Computed values

ordered PbZr0.5Ti0.5O3 in Pmm2, No. 25, initial symmetry Pm by DFT (PBEsol) → total energy with respect to the Pmm2 structure 0.00 meV atom⁻¹